Simulation summary

Q: What does PBE0@PBE give for Ga2SeS (P-3m1, No. 164)?
A: The calculated smallest direct gap is 2.719 eV.